Calculated properties

Task: estimate the revPBE result for a (001) film of Ta2WSi6 (about 13 Å thick ({0001} on the underlying hexagonal axes), with Nb for the outermost Ta).
Answer: WF 3.73 eV

Q: What does PBE give for the (11-20) surface of Cr2CO [P-6m2] (6.8 Å film) (remark: doubtful)?
A: The WF is 4.32 eV.